Calculated properties

crystal & symmetry & theory & V/N [Å^3/atom] \\
\hline
LuYO3 & P3m1 & MS2 & 12.8 \\
Zr2TiC3 & I4/mmm & DFT-PBE & 12.2 \\
Ti$_2$Sn$_2$S$_5$Se$_3$ & #6 & rev-vdW-DF2 & 22.3 \\
ScGaN$_2$ & #141 & DFT-PBEsol & 10.4 \\